{"formula": "KPbF2Br", "sg": "Cmcm", "case": "(110) surface, 10.8 Å film", "xc": "revTPSS", "remark": "doubtful: it includes the strain energy of another functional's geometry", "E_surf [J/m^2]": 0.2}
{"formula": "orthorhombic SrAuP", "sg": "No. 36", "xc": "HSE12s", "electron effective mass m* [m₀]": 0.35}
{"formula": "beta-WB", "sg": "Cmcm", "case": "Re substituting for W, 1 in 14", "xc": "GAM", "remark": "doubtful: it includes the strain energy of another functional's geometry", "energy of substitution [eV]": 0.5}
{"formula": "rhombohedral NiPtO₃", "sg": "No. 148", "case": "(112̄0) facet, thickness t = 10.3 Å", "xc": "AM05", "remark": "not the ground state; doubtful: it includes the strain energy of another functional's geometry", "E_surf [J/m^2]": 1.5}
{"formula": "MoPt2", "sg": "Immm", "case": "(100) surface, 5.5 Å film", "xc": "PBEsol", "E_surf [J/m^2]": 2.5}
{"formula": "HfTiS4", "sg": "P21", "case": "(001) surface, 12.2 Å film", "xc": "GW (G0W0@r2SCAN)", "theoretical E_g [eV]": 1.7}
{"formula": "trigonal Ca₂Pd₆Sn", "sg": "No. 147", "xc": "PBEsol", "near-Fermi-level density of states (DOS, window half-width ≈ 0.4 eV) [states/eV per atom]": 0.429}
{"formula": "tetragonal TiTa₅Pt₂", "sg": "No. 115", "case": "neutral interstitial H atom (Hᵢ), 32-atom supercell, elemental reference states", "xc": "PBEsol", "E_f [eV]": 0.2}
{"formula": "tetragonal Mo₅B₂As", "sg": "No. 140", "xc": "PBEsol", "B_0 [GPa]": 279}
{"formula": "tetragonal PbTe₃", "sg": "No. 129", "case": "(100) facet, thickness t = 6.7 Å", "xc": "r2SCAN+rVV10", "remark": "doubtful", "near-Fermi-level density of states (DOS, window half-width ≈ 0.2 eV) [states/eV per atom]": 0.308}
{"formula": "orthorhombic GeO₂", "sg": "No. 33", "case": "(010) facet, thickness t = 10.8 Å", "xc": "r2SCAN+rVV10", "E_surf [J/m^2]": 1.7}
{"formula": "CdSnO3", "sg": "Pnma", "case": "Bi substituting for Cd, 1 in 8", "xc": "HSE06", "remark": "doubtful", "energy of substitution [eV]": 1.6}
{"formula": "tetragonal In₂SbSe", "sg": "No. 123", "case": "(110) facet, thickness t = 11.9 Å", "xc": "LDA", "remark": "doubtful", "near-Fermi-level density of states (DOS, window half-width ≈ 0.2 eV) [states/eV per atom]": 0.335}
{"formula": "monoclinic MgMnF₄", "sg": "No. 15", "xc": "PBEsol", "wavenumber of the lowest-lying optical phonon at the Brillouin zone centre (negative if imaginary) [cm⁻¹]": 117.3}
{"formula": "triclinic HfSn₃S₄Se₄", "sg": "No. 1", "case": "Te atom occupying a S lattice site (Te_S) (site 1 of 3), 1 in every 12 substituted", "xc": "rVV10", "energy of substitution [eV]": 1.1}
{"formula": "NiCu3Al3", "sg": "R3m", "case": "(11-20) surface, 6.7 Å film", "xc": "HSE06", "theoretical E_g [eV]": 0.0}
{"formula": "tetragonal MgPd₅Ag₄", "sg": "No. 123", "xc": "PBEsol", "wavenumber of the lowest-lying optical phonon at the Brillouin zone centre (negative if imaginary) [cm⁻¹]": 58.03}
{"formula": "SnGe7SeTe7", "sg": "P1", "case": "Bi substituting for Ge (site 4 of 7), 1 in 14", "xc": "PBEsol", "unit-cell edge length a [Å]": 4.173, "length of lattice vector b [Å]": 7.316, "c [Å]": 14.70, "avg. dopant–NN distance (6 neighbors) [Å]": 3.110, "relative change in volume per atom [%]": 0.736}
{"formula": "La3PSe2", "sg": "Immm", "case": "(001) surface, 6.4 Å film", "xc": "HSEsol", "remark": "doubtful", "WF [eV]": 2.5}
{"formula": "Zn7S4Se3", "sg": "Cm", "case": "neutral S interstitial, 28-atom cell", "xc": "DD-RSH-CAM", "theoretical width of the largest electronic gap close to E_F [eV]": 3.020, "theoretical E_gap (HOMO-LUMO) [eV]": 3.020}
{"formula": "Mg8Si3GeO16", "sg": "Pm", "xc": "HSE06", "theoretical E_g [eV]": 6.3}
{"formula": "trigonal Mo₄SSe₂Te₅", "sg": "No. 156", "case": "neutral vacant Se site (Va_Se) (site 2 of 2), 36-atom supercell, elemental reference states", "xc": "rVV10", "E_f [eV]": 3.1}
{"formula": "CaS₂O₆", "case": "ultrathin sheet", "xc": "HSE06", "theoretical width of the largest electronic gap close to E_F [eV]": 7.411, "theoretical E_gap (HOMO-LUMO) [eV]": 7.411}
{"formula": "Cd2Mg2SSe3", "sg": "Cm", "xc": "PET-OMAD-S (machine-learned potential)", "volume per atom [Å^3/atom]": 26}